First-principles data

trigonal SnIn₂Pd₂ [P-3m1]; GGA-PBEsol; volume per atom 19.9 Å³/atom